DFT results

| formula | functional | remark | O vacancy filling energy standard deviation across sites (½Cl2 as the source, initial charge +2, final charge +1, Fermi energy at the CBM) [eV] |
|---|---|---|---|
| Cl_O in amorphous In-Ga-Zn-O (In:Ga:Zn = 2:3:1) | DD-PBE0 | a learned potential made the glass; not checked against measurements; the sites that gave a value needn't be typical | 0.51 |